First-principles data

Formula & Space group & Case & Functional & Remark & Result \\
\hline
Ag$_2$Au$_3$Co$_3$ & Pm, No. 6 & in the Co$_3$Au$_3$In$_2$ lattice & PBEsol+DMFT & - & largest long-lived d-shell local moment in the paramagnetic state 1.828 μB; highest instantaneous on-site magnetic moment of the d electrons 1.941 μB \\
Hf2Zr2RuRh3 & P1 & - & HISS & - & density of states within about 0.4 eV of the Fermi energy 0.317 states/eV per atom \\
Al$_3$AgCo$_2$ & P3m1, No. 156 & - & TPSS & doubtful: the run may have ended in a false, metastable or unconverged electronic or spin state & density of states within about 0.2 eV of the Fermi energy 1.119 states/eV per atom; DOS spin polarization near E$_F$ -3.93 %; maximum spin magnetic moment on a single atom 1.135 μB \\
Zn$_6$MgS$_6$Se & R3m, No. 160 & at a pressure of 1.5 GPa & SG4 & - & harmonic average of the effective mass of holes over crystal directions 0.420 mₑ \\